First-principles data

MACE-MPA-0 (machine-learned potential) gives HfNi4Si4Sr [C2/m, No. 12] (-3% biaxial strain in the (010) plane) an E_strain of 20.48 meV atom⁻¹ and a direction-averaged in-plane stress σip (positive for tension) of -7.736 GPa. PBE gives sodium bismuth titanate [C2/m, No. 12] (+2% biaxial strain in the (100) plane) an E_strain of 5.130 meV atom⁻¹ and a direction-averaged in-plane stress σip (positive for tension) of 2.758 GPa. r2SCAN+rVV10 gives a two-dimensional structure of Pt2S2SeSnTe3 (+2.4% uniaxial strain along a shortest lattice vector) an E_strain of 5.118 meV atom⁻¹ and a σ2D (uniaxial, tensile positive) of 1.667 N/m. LDA gives cadmium chloride [R-3m, No. 166] (+1% biaxial strain in the (0001) plane) an E_strain of 1.006 meV atom⁻¹ and a direction-averaged in-plane stress σip (positive for tension) of 0.681 GPa. MEAM (force field) predicts that Fe2Mn [P-3m1, No. 164] (-1% biaxial strain in the (0001) plane) has an E_strain of 2.471 meV atom⁻¹ and a direction-averaged in-plane stress σip (positive for tension) of -3.364 GPa. MACE-MPA-0 (machine-learned potential) predicts that Ru5Co [P-3m1] (-1.5% biaxial strain in the (0001) plane) has an E_strain of 13.80 meV atom⁻¹ and a direction-averaged in-plane stress σip (positive for tension) of -11.23 GPa. rigid-ion Morse (force field) gives MgO2Zn [Cm, No. 8] (-1.2% uniaxial strain along [010]) an E_strain of 0.492 meV atom⁻¹ and a uniaxial tensile stress (negative in compression) of -1.137 GPa. PBEsol gives Al2InN6Sc3 [Cm, No. 8] (-0.75% biaxial strain in the (001) plane) an E_strain of 1.901 meV atom⁻¹ and a direction-averaged in-plane stress σip (positive for tension) of -3.920 GPa. MACE-MPA-0 (machine-learned potential) predicts that RuO2 [P42/mnm] (+2.4% biaxial strain in the (001) plane, other dimensions held) has an E_strain of 17.31 meV atom⁻¹ and a direction-averaged in-plane stress σip (positive for tension) of 10.19 GPa. PBEsol gives PdRh [R-3m, No. 166] (+2.25% biaxial strain in the (0001) plane, other dimensions held) (remark: doubtful) an E_strain of 23.12 meV atom⁻¹. SevenNet-l3i5 (machine-learned potential) predicts that Pb3ZrTi2O9 [P4mm] (+1.5% biaxial strain in the (001) plane) (remark: doubtful: it relaxed to a cell whose proportions differ from the given one's by over 8%) has an E_strain of 1.501 meV atom⁻¹ and a direction-averaged in-plane stress σip (positive for tension) of 1.025 GPa. MEAM (force field) gives Co3Pd [P-3m1, No. 164] (+1.5% uniaxial strain along [0001]) an E_strain of 2.347 meV atom⁻¹ and a uniaxial tensile stress (negative in compression) of 4.112 GPa. LDA predicts that Hg2Cd2SeSTe2 [Pmm2] (+1% biaxial strain in the (001) plane) has an E_strain of 0.750 meV atom⁻¹ and a direction-averaged in-plane stress σip (positive for tension) of 0.432 GPa. PBEsol+D3(BJ) predicts that LiNO3 [R-3c] (-0.5% uniaxial strain along [11-20]) has an E_strain of 0.079 meV atom⁻¹ and a uniaxial tensile stress (negative in compression) of -0.556 GPa. PBE predicts that Cd4S3Se [Cm] (-4.5% biaxial strain in the (001) plane) (remark: doubtful) has an E_strain of 24.97 meV atom⁻¹. PBE gives CdZnO2 [Pmc21] (+3% uniaxial strain along [001], other dimensions held) an E_strain of 5.998 meV atom⁻¹ and a uniaxial tensile stress (negative in compression) of 4.659 GPa.